Calculated properties

crystal & symmetry & method & remark & mixing energy relative to SrPd$_2$Ge$_2$ and SrAu$_2$Ge$_2$ in the I4/mmm structure [meV per atom] \\
\hline
AuPd$_3$Sr$_2$Ge$_4$ & C222, #21 & SCAN & doubtful: it includes the strain energy of another functional's geometry & -2.986 \\